DFT results

At the r2SCAN meta-GGA level, Zn2Ni6N (space group Fm-3m, cubic) shows an enthalpy of formation of -0.18 eV/atom.